Calculations on Bi2Fe2Ga2O9 (Pbam) with r2SCAN+U yield a shear modulus of 53.1 GPa, a Young's modulus of 134 GPa, a Poisson ratio of 0.26, a density of 6.70 g/cm³, a hydrostatic bulk modulus of 93.9 GPa and a universal anisotropy index of 0.48.

Calculations on Ca2Cr3O8 (P-1) with r2SCAN+U yield a shear modulus of 58.5 GPa, a Young's modulus of 154 GPa, a Poisson ratio of 0.32, a density of 3.97 g/cm³, a hydrostatic bulk modulus of 140 GPa and a universal anisotropy index of 1.0.

Calculations on MgCu5 (C2/m) with DFT-r2SCAN yield a shear modulus of 46.6 GPa, a Young's modulus of 124 GPa, a Poisson ratio of 0.33, a density of 7.63 g/cm³, a hydrostatic bulk modulus of 125 GPa and a universal anisotropy index of 2.4.

With DFT-r2SCAN, we obtain for La3RhO6 (R-3) a shear modulus of 45.2 GPa, a Young's modulus of 121 GPa, a Poisson ratio of 0.34, a density of 6.60 g/cm³, a hydrostatic bulk modulus of 120 GPa and a universal anisotropy index of 0.41.

Calculations on K2HAsO4·6H2O (Cc) with DFT-r2SCAN yield a shear modulus of 8.7 GPa, a Young's modulus of 23.3 GPa, a Poisson ratio of 0.34, a density of 2.00 g/cm³, a hydrostatic bulk modulus of 24.5 GPa and a universal anisotropy index of 0.24.

Calculations on NiRhCuIn (F-43m) with DFT-r2SCAN yield a shear modulus of 53.3 GPa, a Young's modulus of 145 GPa, a Poisson ratio of 0.36, a density of 10.2 g/cm³, a hydrostatic bulk modulus of 174 GPa and a universal anisotropy index of 2.5.

Calculations on Ta4Nb3Rh (P4/mmm) with DFT-r2SCAN yield a shear modulus of 55.5 GPa, a Young's modulus of 153 GPa, a Poisson ratio of 0.38, a density of 13.2 g/cm³, a hydrostatic bulk modulus of 205 GPa and a universal anisotropy index of 0.07.

Calculations on chalcopyrite AGS (I-42d) with DFT-r2SCAN yield a shear modulus of 20.3 GPa, a Young's modulus of 55.3 GPa, a Poisson ratio of 0.37, a density of 4.66 g/cm³, a hydrostatic bulk modulus of 68.2 GPa and a universal anisotropy index of 0.73. Experiment gives it a shear modulus of 19 GPa, a Young's modulus of 52 GPa, a Poisson's ratio of 0.37, a density of 4.7 g/cm³ (chalcopyrite, 298 K) and a bulk modulus of 66.8 GPa.